Calculated properties

Zn$_2$CdS$_3$ (P3m1), neutral S vacancy (VS) (site 6 of 6), simulation box of 36 atoms by HSE06@PBE => theoretical largest energy gap near the Fermi level 2.147 eV, theoretical E$_{LUMO}$ − E$_{HOMO}$ 2.147 eV
InGaAlP3 (P3m1), Hg substituting for In, 1 in 4 by HSEsol => theoretical largest energy gap near the Fermi level 1.481 eV, theoretical E$_{LUMO}$ − E$_{HOMO}$ 0.000 eV
LiPF6 (R-3), As substituting for P, under +3% of biaxial strain in the (0001) plane (on the ordered crystal's own axes), 1 in 4 by r²SCAN+rVV10 => theoretical largest energy gap near the Fermi level 5.882 eV, theoretical E$_{LUMO}$ − E$_{HOMO}$ 5.882 eV
Mg$_8$S$_4$Se$_3$Te (P3m1), neutral Te interstitial ($\mathrm{Te_{i}}$), simulation box of 48 atoms by HSE06@PBE => theoretical largest energy gap near the Fermi level 2.438 eV, theoretical E$_{LUMO}$ − E$_{HOMO}$ 2.438 eV